DFT results

Q: What does r2SCAN meta-GGA give for CrNiPt6 (P4/mmm)?
A: The density of states at the Fermi level with spin-orbit coupling is 1.31 per eV per atom and the spin-orbit-corrected cohesive energy E_coh is 5.08 eV atom⁻¹.

Task: estimate the r2SCAN meta-GGA result for LaYAu4 (C2/m).
Answer: density of states at the Fermi level with spin-orbit coupling 0.45 per eV per atom

Q: What does r2SCAN+rVV10 give for AgTaNbS4 (P3m1)?
A: The density of states at the Fermi level with spin-orbit coupling is 0.36 per eV per atom.

Q: What does r2SCAN meta-GGA give for Hf2RuSi2 (C2/m)?
A: The density of states at the Fermi level with spin-orbit coupling is 0.35 per eV per atom and the spin-orbit-corrected cohesive energy E_coh is 6.40 eV atom⁻¹.

Task: estimate the r2SCAN meta-GGA result for Ta10Ga6C (P-31m).
Answer: density of states at the Fermi level with spin-orbit coupling 0.53 per eV per atom

Q: What does r2SCAN meta-GGA give for SrMgAu5 (I-4m2)?
A: The density of states at the Fermi level with spin-orbit coupling is 0.33 per eV per atom.

Q: What does r2SCAN meta-GGA give for TiWMn2 (P4/mmm)?
A: The density of states at the Fermi level with spin-orbit coupling is 0.23 per eV per atom and the spin-orbit-corrected cohesive energy E_coh is 4.74 eV atom⁻¹.

Q: What does r2SCAN meta-GGA give for YHgPb2 (P4/mmm)?
A: The density of states at the Fermi level with spin-orbit coupling is 0.54 per eV per atom.

Q: What does r2SCAN meta-GGA give for AuGeTe (P3m1)?
A: The density of states at the Fermi level with spin-orbit coupling is 0.41 per eV per atom.

Q: What does r2SCAN meta-GGA give for PtAg (P-6m2)?
A: The density of states at the Fermi level with spin-orbit coupling is 0.41 per eV per atom.

Task: estimate the r2SCAN meta-GGA result for TaIrSi (Pnma).
Answer: density of states at the Fermi level with spin-orbit coupling 0.18 per eV per atom and spin-orbit-corrected cohesive energy E_coh 7.06 eV atom⁻¹

Q: What does r2SCAN meta-GGA give for YIrPtGe2 (P4/nmm)?
A: The density of states at the Fermi level with spin-orbit coupling is 0.36 per eV per atom.